{"formula": "orthorhombic bismuth indium telluride BiInTe", "sg": "No. 62", "xc": "r2SCAN + spin-orbit coupling", "remark": "The undoped crystal's own electrons and holes change the coefficient by 10 μV/K or more up to 10¹⁹ per cm³ at 600 K and up to 10²⁰ at 900 K, and the second set's often at heavier doping and lower temperature too. Those values, of which some even have their sign reversed, hang on the gap, and on giving electrons and holes the same relaxation time. r2SCAN usually makes a gap too narrow. HSE06 gives these bands a gap of 0.37 eV", "c-axis electrical conductivity per relaxation time σ/τ of the undoped material at 300 K [×10¹⁸ per Ω m s]": 0.0015, "c-axis electrical conductivity per relaxation time σ/τ of the undoped material at 600 K [×10¹⁸ per Ω m s]": 0.080, "c-axis electrical conductivity per relaxation time σ/τ of the undoped material at 900 K [×10¹⁸ per Ω m s]": 0.41}
{"formula": "monoclinic ordered TiGe0.25Si0.75", "sg": "No. 11", "xc": "r²SCAN", "pressure coefficient of the highest-frequency mode [cm-1/GPa]": 4.8, "Grüneisen parameter of the highest-frequency mode": 1.55, "γ_min for phonon modes with ω ≥ 50 cm-1": 1.2, "elastic bulk modulus [GPa]": 149}